{"formula": "amorphous In-Ga-Zn oxide (In:Ga:Zn = 2:3:1)", "case": "O atom (bonded to 1 In, 1 Ga and 1 Zn; 3.83 Å from the defect) at an O vacancy (charge 0; the missing O was bonded to 2 In and 1 Ga; nearest metals Ga at 1.5 Å, In at 1.7 Å, In at 2.5 Å, Ga at 2.8 Å and Zn at 3.1 Å)", "xc": "LAK on r2SCAN geometries", "remark": "such values missed their lab check; a learned potential made the glass", "NQCC C_Q for ¹⁷O [MHz]": -5.05}
{"formula": "amorphous Ga-Zn oxide (Ga:Zn = 1:1)", "case": "O atom (bonded to 2 Ga and 2 Zn at 1.88 to 2.47 Å), defect-free, quenched sample 7", "xc": "r2SCAN with semicore states", "remark": "such values missed their lab check; a learned potential made the glass", "NQCC C_Q for ¹⁷O [MHz]": 3.58}
{"formula": "amorphous In-Ga oxide (In:Ga = 1:2)", "case": "O atom (bonded to 3 Ga at 1.85 to 1.94 Å), defect-free, quenched sample 7", "xc": "r2SCAN with semicore states", "remark": "such values missed their lab check; a learned potential made the glass", "NQCC C_Q for ¹⁷O [MHz]": 6.17}
{"formula": "amorphous In-Ga oxide (In:Ga = 1:1)", "case": "O atom (bonded to 2 In and 2 Ga; 3.17 Å from the defect) at an O vacancy (charge 0; the missing O was bonded to 1 In and 2 Ga; nearest metals Ga at 1.4 Å, In at 1.9 Å, Ga at 2.2 Å, In at 3.6 Å and Ga at 3.7 Å)", "xc": "r2SCAN", "remark": "such values missed their lab check; a learned potential made the glass", "NQCC C_Q for ¹⁷O [MHz]": -2.39, "asymmetry parameter η of the electric field gradient tensor": 0.89}
{"formula": "am-Ga2O3", "case": "O atom (bonded to 3 Ga; 3.29 Å from the defect) at interstitial H (charge -1; as H on metal; nearest metals Ga at 1.6 Å, Ga at 1.9 Å, Ga at 2.9 Å, Ga at 3.0 Å and Ga at 3.4 Å)", "xc": "HSE06 on r2SCAN geometries", "remark": "such values missed their lab check; a learned potential made the glass; usually not the lowest form at this charge; includes a lasting rearrangement of the glass", "NQCC C_Q for ¹⁷O [MHz]": 5.76}
{"formula": "amorphous InGaZnO_x (In/Ga/Zn molar ratio 1/3/6)", "case": "O atom (bonded to 3 Zn; 3.11 Å from the defect) at an O vacancy holding one H (charge -1; as H on metal; the missing O was bonded to 2 Ga and 1 Zn; nearest metals Ga at 1.7 Å, Zn at 1.9 Å, Ga at 2.5 Å, Zn at 3.2 Å and Ga at 3.3 Å)", "xc": "LAK on r2SCAN geometries", "remark": "such values missed their lab check; a learned potential made the glass; it may ionize in a larger cell; metals trap two of the electrons, and in HSE06 such forms are almost never as stable as charge +1", "NQCC C_Q for ¹⁷O [MHz]": 4.33}
{"formula": "amorphous InGaZnO_x (In/Ga/Zn molar ratio 3/2/1)", "case": "O atom (bonded to 4 In; 3.01 Å from the defect) at interstitial H (charge +1; as a hydroxyl; nearest metals In at 2.3 Å, In at 2.5 Å, In at 2.6 Å, Zn at 2.7 Å and In at 2.8 Å)", "xc": "HSE06 on r2SCAN geometries", "remark": "such values missed their lab check; a learned potential made the glass", "NQCC C_Q for ¹⁷O [MHz]": -1.59}
{"formula": "gallium zinc oxide (amorphous, 1 Ga per 5 Zn)", "case": "O atom (bonded to 2 Ga and 2 Zn; to 2 Ga and 1 Zn without the defect; 2.41 Å from the defect) at an O vacancy with one H 2.5 Å away (charge -1; as H on metal; the missing O was bonded to 1 Ga and 3 Zn; the metals nearest to the vacant site are Ga at 1.6 Å, Zn at 1.6 Å, Zn at 1.7 Å, Zn at 2.5 Å and Ga at 3.2 Å)", "xc": "HSE06 on r2SCAN geometries", "remark": "such values missed their lab check; a learned potential made the glass; metals trap two of the electrons, and in HSE06 such forms are almost never as stable as charge +1", "NQCC C_Q for ¹⁷O [MHz]": -3.57}
{"formula": "amorphous In-Zn oxide (In:Zn = 5:1)", "case": "O atom (bonded to 3 In and 1 Zn at 1.94 to 2.52 Å), defect-free, quenched sample 6", "xc": "LAK on r2SCAN geometries", "remark": "such values missed their lab check; a learned potential made the glass", "NQCC C_Q for ¹⁷O [MHz]": 1.74}
{"formula": "indium zinc oxide (amorphous, 1 In per 5 Zn)", "case": "O atom (bonded to 1 In and 2 Zn; to 1 In and 3 Zn without the defect; 1.60 Å from the defect) at interstitial H (charge -1; as a hydroxyl; nearest metals Zn at 2.4 Å, Zn at 2.5 Å, Zn at 2.7 Å, Zn at 2.8 Å and Zn at 2.8 Å)", "xc": "LAK on r2SCAN geometries", "remark": "such values missed their lab check; a learned potential made the glass; it may ionize in a larger cell; metals trap two of the electrons, and in HSE06 such forms are almost never as stable as charge +1", "NQCC C_Q for ¹⁷O [MHz]": -3.46}
{"formula": "amorphous InGaZnO_x (In/Ga/Zn molar ratio 4/1/1)", "case": "O atom (bonded to 4 In; 3.19 Å from the defect) at interstitial H (charge +1; as a hydroxyl; nearest metals In at 2.7 Å, Zn at 2.7 Å, Zn at 2.8 Å, In at 2.8 Å and In at 2.9 Å)", "xc": "LAK on r2SCAN geometries", "remark": "such values missed their lab check; a learned potential made the glass", "NQCC C_Q for ¹⁷O [MHz]": -2.85}
{"formula": "amorphous In-Zn oxide (In:Zn = 1:2)", "case": "O atom (bonded to 4 Zn at 1.97 to 2.03 Å), defect-free, quenched sample 4", "xc": "r2SCAN with semicore states", "remark": "such values missed their lab check; a learned potential made the glass", "NQCC C_Q for ¹⁷O [MHz]": -2.28}